Simulation summary

an optimally tuned hybrid gives Na2S4O6·2H2O (C2) a theoretical band gap of 6.53 eV.